DFT results

r²SCAN predicts that monoclinic wolframite ScNbO4 has a ΔE_f of -3.36 eV atom⁻¹.